Computed values

According to PBE, a (110) slab of strontium difluoride (SrF$_2$) (about 8 Å thick, with lead in place of the outermost strontium) has a calculated smallest direct gap of 5.161 eV.
According to PW91, a (100) slab of tungsten monophosphide (WP) (about 9 Å thick, with nitrogen in place of the outermost phosphorus) has a density of states within about 0.2 eV of the Fermi level of 0.585 states/eV per atom.